{"formula": "Pt2LaSrAs2", "sg": "P-3m1", "xc": "r2SCAN", "unscreened Drude plasma frequency ħω_p [eV]": 3.63, "lowest of the three principal unscreened plasma energies [eV]": 0.57, "lowest-energy plasmon [eV]": 13.56, "solar absorptance at zero transmittance [%]": 53, "daylight transmission at 10 nm thickness [%]": 48, "hyperbolic spectral bandwidth Δ(ħω) [eV]": 0.33}
{"formula": "SnZnRhCo", "sg": "F-43m", "xc": "r2SCAN", "unscreened Drude plasma frequency ħω_p [eV]": 4.78, "lowest-energy plasmon [eV]": 18.29, "localized surface plasmon resonance quality factor −ε1/ε2 at 633 nm": 0.24, "solar absorptance at zero transmittance [%]": 44, "daylight transmission at 10 nm thickness [%]": 30, "average interband ε₂ between 800 and 2500 nm": 20}
{"formula": "Au2HfGa", "sg": "I4/mmm", "xc": "r2SCAN", "unscreened Drude plasma frequency ħω_p [eV]": 5.80, "lowest of the three principal unscreened plasma energies [eV]": 5.29, "lowest-energy plasmon [eV]": 13.55, "localized surface plasmon resonance quality factor −ε1/ε2 at 633 nm": 0.25, "solar absorptance at zero transmittance [%]": 37, "daylight transmission at 10 nm thickness [%]": 22}
{"formula": "CaY2ScBi4", "sg": "P2/m", "xc": "r2SCAN+rVV10", "unscreened Drude plasma frequency ħω_p [eV]": 2.92, "lowest of the three principal unscreened plasma energies [eV]": 2.69, "lowest-energy plasmon [eV]": 13.69, "solar absorptance at zero transmittance [%]": 58, "daylight transmission at 10 nm thickness [%]": 41, "hyperbolic spectral bandwidth Δ(ħω) [eV]": 0.00}
{"formula": "Al2Au2Ba", "sg": "C2/c", "xc": "r2SCAN", "unscreened Drude plasma frequency ħω_p [eV]": 3.19, "lowest of the three principal unscreened plasma energies [eV]": 2.81, "lowest-energy plasmon [eV]": 8.59, "localized surface plasmon resonance quality factor −ε1/ε2 at 633 nm": 0.19, "solar absorptance at zero transmittance [%]": 43, "daylight transmission at 10 nm thickness [%]": 32}
{"formula": "Ti4VRh3", "sg": "I4/mmm", "xc": "r2SCAN", "unscreened Drude plasma frequency ħω_p [eV]": 2.58, "lowest of the three principal unscreened plasma energies [eV]": 2.01, "lowest-energy plasmon [eV]": 10.23, "localized surface plasmon resonance quality factor −ε1/ε2 at 633 nm": 0.34, "solar absorptance at zero transmittance [%]": 36, "daylight transmission at 10 nm thickness [%]": 16}
{"formula": "ScCo4Zn8", "sg": "I4/mmm", "xc": "r2SCAN", "unscreened Drude plasma frequency ħω_p [eV]": 4.05, "lowest of the three principal unscreened plasma energies [eV]": 3.11, "lowest-energy plasmon [eV]": 13.60, "localized surface plasmon resonance quality factor −ε1/ε2 at 633 nm": 0.09, "solar absorptance at zero transmittance [%]": 41, "daylight transmission at 10 nm thickness [%]": 26}
{"formula": "Co21W2B6", "sg": "Fm-3m", "xc": "r2SCAN", "unscreened Drude plasma frequency ħω_p [eV]": 2.48, "localized surface plasmon resonance quality factor −ε1/ε2 at 633 nm": 0.04, "solar absorptance at zero transmittance [%]": 39, "daylight transmission at 10 nm thickness [%]": 18, "average interband ε₂ between 800 and 2500 nm": 49}
{"formula": "CH5S", "sg": "Cc", "xc": "r2SCAN+rVV10", "unscreened Drude plasma frequency ħω_p [eV]": 3.34, "lowest of the three principal unscreened plasma energies [eV]": 0.01, "lowest-energy plasmon [eV]": 3.55, "optical transparency window width ΔE above the plasmon [eV]": 1.53, "localized surface plasmon resonance quality factor −ε1/ε2 at 633 nm": 3.2, "solar absorptance at zero transmittance [%]": 67}
{"formula": "Mg5Hg3", "sg": "P63/mcm", "xc": "r2SCAN", "unscreened Drude plasma frequency ħω_p [eV]": 5.35, "lowest of the three principal unscreened plasma energies [eV]": 5.15, "lowest-energy plasmon [eV]": 10.13, "localized surface plasmon resonance quality factor −ε1/ε2 at 633 nm": 1.2, "solar absorptance at zero transmittance [%]": 19, "daylight transmission at 10 nm thickness [%]": 18}
{"formula": "In4Rh5Nb", "sg": "P4/mmm", "xc": "r2SCAN", "unscreened Drude plasma frequency ħω_p [eV]": 4.57, "lowest of the three principal unscreened plasma energies [eV]": 4.28, "lowest-energy plasmon [eV]": 12.38, "solar absorptance at zero transmittance [%]": 42, "daylight transmission at 10 nm thickness [%]": 25, "hyperbolic spectral bandwidth Δ(ħω) [eV]": 0.00}
{"formula": "Ni5Sc", "sg": "Cmmm", "xc": "r2SCAN", "unscreened Drude plasma frequency ħω_p [eV]": 3.87, "lowest of the three principal unscreened plasma energies [eV]": 3.19, "lowest-energy plasmon [eV]": 12.10, "localized surface plasmon resonance quality factor −ε1/ε2 at 633 nm": 0.19, "solar absorptance at zero transmittance [%]": 38, "daylight transmission at 10 nm thickness [%]": 21}
{"formula": "V3TiB4", "sg": "Pmm2", "xc": "r2SCAN", "unscreened Drude plasma frequency ħω_p [eV]": 3.48, "lowest of the three principal unscreened plasma energies [eV]": 2.93, "lowest-energy plasmon [eV]": 22.87, "solar absorptance at zero transmittance [%]": 45, "daylight transmission at 10 nm thickness [%]": 24, "hyperbolic spectral bandwidth Δ(ħω) [eV]": 0.00}
{"formula": "Sr2RhPt3Ga4", "sg": "P-4m2", "xc": "r2SCAN", "unscreened Drude plasma frequency ħω_p [eV]": 4.08, "lowest of the three principal unscreened plasma energies [eV]": 3.31, "lowest-energy plasmon [eV]": 12.93, "localized surface plasmon resonance quality factor −ε1/ε2 at 633 nm": 0.43, "solar absorptance at zero transmittance [%]": 36, "daylight transmission at 10 nm thickness [%]": 29}
{"formula": "LaC", "sg": "C2/m", "xc": "r2SCAN+rVV10", "unscreened Drude plasma frequency ħω_p [eV]": 2.97, "lowest of the three principal unscreened plasma energies [eV]": 2.47, "lowest-energy plasmon [eV]": 12.66, "localized surface plasmon resonance quality factor −ε1/ε2 at 633 nm": 0.42, "solar absorptance at zero transmittance [%]": 51, "daylight transmission at 10 nm thickness [%]": 54}
{"formula": "Ga4Rh5Nb", "sg": "P4/mmm", "xc": "r2SCAN", "unscreened Drude plasma frequency ħω_p [eV]": 4.53, "lowest of the three principal unscreened plasma energies [eV]": 4.08, "lowest-energy plasmon [eV]": 20.36, "solar absorptance at zero transmittance [%]": 44, "daylight transmission at 10 nm thickness [%]": 24, "hyperbolic spectral bandwidth Δ(ħω) [eV]": 0.00}